A Zn interstitial defect (Zn$_\text{i}$) in rutile F$_2$Mg (#136) was studied in DD-RSH-CAM (remark: the guest may have taken a host atom's site), where its nearest-neighbour distance d$_{NN}$ of Zn (neighbour: F), charge +2 equals 1.84 Å.

Interstitial Zn in alpha-AlF3 (R-3c) was studied in DFT-HSE06, where its nearest-neighbour distance d$_{NN}$ of Zn (neighbour: F), charge +2 equals 1.98 Å, its nearest-neighbour distance d$_{NN}$ of Zn (neighbour: F), charge +1 equals 2.19 Å and its nearest-neighbour distance d$_{NN}$ of Zn (neighbour: F), charge 0 equals 2.35 Å.